| Compound | Space group | Method | Result |
|---|---|---|---|
| TaVRu2 | No. 123 | PET-MAD-S 1.6 (machine-learned potential) | arithmetic mean of the Voigt and Reuss shear moduli 62.15 GPa; polycrystalline Young's modulus (Hill) 169.0 GPa; elastic constant C11 351.6 GPa; elastic constant C12 110.8 GPa; elastic constant C13 144.4 GPa; elastic constant C33 304.9 GPa |
| PtCuAl4 | No. 123 | PET-MAD-S 1.6 (machine-learned potential) | arithmetic mean of the Voigt and Reuss shear moduli 47.27 GPa; polycrystalline Young's modulus (Hill) 123.6 GPa; elastic constant C11 172.3 GPa; elastic constant C12 61.56 GPa; elastic constant C13 83.66 GPa; elastic constant C33 163.3 GPa |
| LiAg3C2O6 | No. 1 | SevenNet-0 (machine-learned potential) | arithmetic mean of the Voigt and Reuss shear moduli 9.38 GPa; polycrystalline Young's modulus (Hill) 25.73 GPa; highest phonon frequency at q = 0 for the cell used in the calculation 1483 cm^-1; VRH Poisson's ratio 0.372; polycrystalline longitudinal elastic wave velocity v_l 3.100 km/s; v_t (polycrystal) 1.401 km/s |
| ZnCdRh4O8 | No. 216 | SevenNet-l3i5 (machine-learned potential) | arithmetic mean of the Voigt and Reuss shear moduli 29.23 GPa; polycrystalline Young's modulus (Hill) 82.76 GPa; highest phonon frequency at q = 0 for the cell used in the calculation 601.6 cm^-1; alloy formation enthalpy from the Fd-3m parent compounds ZnRh2O4 and CdRh2O4 14.7 meV atom⁻¹; VRH Poisson's ratio 0.415; polycrystalline longitudinal elastic wave velocity v_l 5.384 km/s |
| GaAlPSb | No. 156 | PET-OMat-S (machine-learned potential) | arithmetic mean of the Voigt and Reuss shear moduli 28.98 GPa; polycrystalline Young's modulus (Hill) 74.42 GPa; elastic constant C11 95.68 GPa; elastic constant C12 40.05 GPa; elastic constant C13 30.24 GPa; elastic constant C33 126.1 GPa |
| HfW2MoN4 | No. 6 | PET-OMat-S (machine-learned potential) | arithmetic mean of the Voigt and Reuss shear moduli 177.4 GPa; polycrystalline Young's modulus (Hill) 452.2 GPa; highest phonon frequency at q = 0 for the cell used in the calculation 609.8 cm^-1; alloy formation enthalpy from the Pmn21 parent compounds W3MoN4 and Hf3MoN4 -70.14 meV atom⁻¹; VRH Poisson's ratio 0.275; polycrystalline longitudinal elastic wave velocity v_l 6.476 km/s |
| ordered Al1.5In0.5O3 | No. 146 | DFT-PBE | arithmetic mean of the Voigt and Reuss shear moduli 108.9 GPa; polycrystalline Young's modulus (Hill) 276.6 GPa; highest phonon frequency at q = 0 for the cell used in the calculation 686.0 cm^-1; alloy formation enthalpy from the R-3c parent compounds In2O3 and Al2O3 56.04 meV atom⁻¹; VRH Poisson's ratio 0.270; polycrystalline longitudinal elastic wave velocity v_l 8.332 km/s |
| In4Ga2As3P3 | P1 | MACE-MPA-0 (machine-learned potential) | arithmetic mean of the Voigt and Reuss shear moduli 27.69 GPa; polycrystalline Young's modulus (Hill) 72.32 GPa; highest phonon frequency at q = 0 for the cell used in the calculation 319.8 cm^-1; alloy formation enthalpy from the Imm2 parent compounds In2GaP3 and In2GaAs3 -0.537 meV atom⁻¹; VRH Poisson's ratio 0.306; empirical Vickers hardness estimate 4.180 GPa |
| Zr2TiS3Se3 | No. 146 | PET-OMAD-S+D3(BJ) (machine-learned potential) | arithmetic mean of the Voigt and Reuss shear moduli 32.32 GPa; polycrystalline Young's modulus (Hill) 79.01 GPa; elastic constant C11 118.8 GPa; elastic constant C12 27.74 GPa; elastic constant C13 19.63 GPa; elastic constant C33 70.44 GPa |
| Ni2GeSi | P21/m | SevenNet-l3i5 (machine-learned potential) | arithmetic mean of the Voigt and Reuss shear moduli 45.66 GPa; polycrystalline Young's modulus (Hill) 125.2 GPa |
| Al3GaAs2Sb2 | No. 6 | PET-MAD-S 1.6 (machine-learned potential) | arithmetic mean of the Voigt and Reuss shear moduli 33.23 GPa; polycrystalline Young's modulus (Hill) 83.77 GPa; highest phonon frequency at q = 0 for the cell used in the calculation 368.1 cm^-1; alloy formation enthalpy from the R3m parent compounds Ga2AsSb and Al2AsSb 2.237 meV atom⁻¹; VRH Poisson's ratio 0.261; empirical Vickers hardness estimate 5.018 GPa |
| Hf4S7O | No. 1 | SevenNet-l3i5 (machine-learned potential) | arithmetic mean of the Voigt and Reuss shear moduli 38.46 GPa; polycrystalline Young's modulus (Hill) 100.2 GPa |